First-principles data

formula, system, theory, remark, "molecular adsorption energy, E(surface + molecule) − E(surface) − E(molecule) [eV]"
OH-terminated amorphous SiO2 (4.1 OH nm⁻²), "3-hexyne adsorbed, 1.45 nm² cell", rev-vdW-DF2//r2SCAN+rVV10, not checked against measurements; one patch of a glass that a learned potential made; the slab has a lower form, -0.83
a-Si3N4 slab terminated by NH2 (4.3 nm⁻²) and NH (4.3 nm⁻²), "(benzene)(1,3-cyclohexadiene)ruthenium adsorbed on a full inhibitor layer of acetylacetone (enol) (bound by Hacac + NH2* → C5H7O2* + NH3; 3.4 per nm²), 1.16 nm² cell", HSE06-D3(BJ)//r2SCAN+rVV10, not checked against measurements; one patch of a glass that a learned potential made; the slab has a lower form, -0.65
bare Ru(0001), "(ethylcyclopentadienyl)(pyrrolyl)ruthenium adsorbed, 1.01 nm² cell", rev-vdW-DF2//r2SCAN+rVV10, this method missed its lab check on desorption; crowded by its periodic images; the adsorbed molecule has a nearly broken bond, -3.93
W(110) (clean surface), "tetrakis(dimethylamido)molybdenum adsorbed on a full inhibitor layer of acetic acid (bound by AcOH → C2H3O2* + ½ H2; 7.4 per nm²), 1.48 nm² cell", r2SCAN+rVV10, not checked against measurements, -0.55